First-principles data

Within r2SCAN+U, Ca2CoIrO6 (P21/c) is found to have a magnetic moment per atom of 0.0 μB/atom.

AgMnO8P2 (P-1, no. 2) was studied in r2SCAN+U, where its magnetic moment per atom equals 0.2 μB/atom.

CeZnSn (P63/mmc) was studied in r2SCAN, where its magnetic moment per atom equals 0.0 μB/atom.

Ga2La5Rh3 (I2_13, no. 199) was studied in r2SCAN, where its magnetic moment per atom equals 0.1 μB/atom.

Ti10MnSb5 (I422) was studied in r2SCAN, where its magnetic moment per atom equals 0.0 μB/atom.

Within r2SCAN, Co5Fe3 (Fmmm, no. 69) is found to have a magnetic moment per atom of 2.3 μB/atom.

Within r2SCAN, MnNa2Rh2Se6 (C2/m, no. 12) is found to have a magnetic moment per atom of 0.0 μB/atom.

Within r2SCAN+U, Sr2Mn(CO3)F5 (P21/c) is found to have a magnetic moment per atom of 0.3 μB/atom.

Co9V2W (R3m, no. 160) was studied in r2SCAN, where its magnetic moment per atom equals 0.4 μB/atom.

Within r2SCAN, Co3Al (P4/mmm) is found to have a magnetic moment per atom of 1.2 μB/atom.

Within r2SCAN, CoYZr (P2_1/m, no. 11) is found to have a magnetic moment per atom of 0.0 μB/atom.

Within r2SCAN, K2(AsF6)F2 (C2/m) is found to have a magnetic moment per atom of 0.1 μB/atom.

Within r2SCAN+U, Mn7O20Sr7 (P2/m, no. 10) is found to have a magnetic moment per atom of 0.0 μB/atom.

Br5OTe7W (Pcca, no. 54) was studied in r2SCAN+rVV10, where its magnetic moment per atom equals 0.0 μB/atom.

Within r2SCAN, CrIrSe4 (P2_1/c, no. 14) is found to have a magnetic moment per atom of 0.3 μB/atom.

Cl6NaPu2 (P4_2/mnm, no. 136) was studied in r2SCAN+rVV10, where its magnetic moment per atom equals 1.2 μB/atom.

Ag2NiPt5 (I4/mmm, no. 139) was studied in r2SCAN, where its magnetic moment per atom equals 0.3 μB/atom.

Within r2SCAN, MnNi3ScZr (R3m, no. 160) is found to have a magnetic moment per atom of 0.5 μB/atom.

InMgMoO4 (Imma, no. 74) was studied in r2SCAN+U, where its magnetic moment per atom equals 0.0 μB/atom.

MnNbO8Sn2 (Cmmm, no. 65) was studied in r2SCAN+U, where its magnetic moment per atom equals 0.0 μB/atom.

Within r2SCAN, Co8MnS8 (Fm-3m) is found to have a magnetic moment per atom of 0.1 μB/atom.

CuPtTi2 (P4/mmm, no. 123) was studied in r2SCAN, where its magnetic moment per atom equals 0.0 μB/atom.

Within r2SCAN+U, Cr2O5Ti (C2/c, no. 15) is found to have a magnetic moment per atom of 0.0 μB/atom.

Ni3O8Rb8 (C2/m, no. 12) was studied in r2SCAN+U, where its magnetic moment per atom equals 0.0 μB/atom.